first-order quasi-harmonic phonons in HSE06 (with r2SCAN's k-mesh correction) run on ZnGaAlO4 (space group Imma) finished: proportion of the positive thermal expansion contribution cancelled by negative-Grüneisen phonons at 300 K in HSE06 = 0.00 %
first-order quasi-harmonic phonons in HSE06 (with r2SCAN's k-mesh correction) run on rhombohedral F3 Ga1 (space group R-3c) finished: proportion of the positive thermal expansion contribution cancelled by negative-Grüneisen phonons at 300 K in HSE06 = 1 %, linear thermal expansion coefficient along the a axis at 300 K (HSE06) = 32.8 ppm/°C, thermal expansion coefficient along the b axis at 300 K (HSE06) = 32.8 ppm/°C, HSE06 αc at 300 K = 1.6 ppm/°C, lowest principal CTE at 300 K (HSE06) = 1.6 ppm/°C, largest principal thermal expansion coefficient α_max (HSE06, 300 K) = 32.8 ppm/°C
first-order quasi-harmonic phonons in HSE06 (with r2SCAN's k-mesh correction) run on tetragonal Al1 Cu1 Te4 Zn2 (space group I-42m) finished: proportion of the positive thermal expansion contribution cancelled by negative-Grüneisen phonons at 300 K in HSE06 = 10 %
first-order quasi-harmonic phonons in HSE06 (with r2SCAN's k-mesh correction) run on GaAlSb2 (space group R3m) finished: proportion of the positive thermal expansion contribution cancelled by negative-Grüneisen phonons at 300 K in HSE06 = 19 %